amorphous SiO2 with 4.1×10¹⁴ OH/cm², (cyclopentadienyl)indium adsorbed on a full inhibitor layer of (dimethylamino)trimethylsilane (bound by SiMe3(NMe2) + H* → SiC3H9* + C2H7N; 2.8 per nm²), cell footprint 1.45 nm² by transition-state theory on HSE06-D3(BJ)//r2SCAN+rVV10 (remark: not checked against measurements; one patch of a glass that a learned potential made; the slab has a lower form; with estimated vibrations) => Arrhenius desorption activation energy of the intact molecule at 250 °C 0.37 eV, log10 k_des (k_des in s⁻¹) for desorption of the intact molecule at 150 °C 11.7, log10 k_des (k_des in s⁻¹) for desorption of the intact molecule at 250 °C 12.6, log10 k_des (k_des in s⁻¹) for desorption of the intact molecule at 350 °C 13.1
amorphous HfO2 with 6.7×10¹⁴ OH/cm², tetrakis(tert-butoxo)hafnium adsorbed on a full inhibitor layer of butylphosphonic acid (bound by BuPO3H2 + OH* → PC4H10O3* + H2O; 3.3 per nm²), cell footprint 1.19 nm² by transition-state theory on HSE06-D3(BJ)//r2SCAN+rVV10 (remark: not checked against measurements; crowded by its periodic images; one patch of a glass that a learned potential made; with estimated vibrations) => Arrhenius desorption activation energy of the intact molecule at 250 °C 0.90 eV, log10 k_des (k_des in s⁻¹) for desorption of the intact molecule at 150 °C 10.1, log10 k_des (k_des in s⁻¹) for desorption of the intact molecule at 250 °C 12.2
bare W(110), MoCl5 adsorbed on a full inhibitor layer of butylamine (bound by BuNH2 → C4H10N* + ½ H2; 6.1 per nm²), 1.48 nm² cell by transition-state theory on optB88-vdW//r2SCAN+rVV10 (remark: not checked against measurements; each molecule is taken to wait as the bound ion; the adsorbed precursor is ionized, so this holds only at about one per cell; with estimated vibrations) => Arrhenius desorption activation energy of the intact molecule at 400 °C 1.39 eV, log10 k_des (k_des in s⁻¹) for desorption of the intact molecule at 250 °C 3.4, log10 k_des (k_des in s⁻¹) for desorption of the intact molecule at 400 °C 6.4, log10 k_des (k_des in s⁻¹) for desorption of the intact molecule at 550 °C 8.3
amorphous Si3N4 with surface densities of 4.3 NH2 and 4.3 NH per nm², tricarbonyl(trimethylenemethane)ruthenium adsorbed on a full inhibitor layer of butanal (bound by butanal → C4H8O*; 0.9 per nm²), cell footprint 1.16 nm² by transition-state theory on ωB97M-V//r2SCAN+rVV10 (remark: not checked against measurements; one patch of a glass that a learned potential made; the slab has a lower form; with estimated vibrations) => Arrhenius desorption activation energy of the intact molecule at 250 °C 0.72 eV, log10 k_des (k_des in s⁻¹) for desorption of the intact molecule at 150 °C 8.9, log10 k_des (k_des in s⁻¹) for desorption of the intact molecule at 250 °C 10.6, log10 k_des (k_des in s⁻¹) for desorption of the intact molecule at 350 °C 11.7
Ru (0001), bare, HfI4 adsorbed on a full inhibitor layer of acetylacetone (enol) (bound by Hacac → C5H7O2* + ½ H2; 2.5 per nm²), cell footprint 1.57 nm² by transition-state theory on r2SCAN+rVV10 (remark: not checked against measurements; with estimated vibrations) => Arrhenius desorption activation energy of the intact molecule at 250 °C 0.65 eV, log10 of the pre-exponential factor for molecular desorption in s⁻¹ at 250 °C 17.8, log10 k_des (k_des in s⁻¹) for desorption of the intact molecule at 150 °C 10.0, log10 k_des (k_des in s⁻¹) for desorption of the intact molecule at 250 °C 11.5, log10 k_des (k_des in s⁻¹) for desorption of the intact molecule at 350 °C 12.5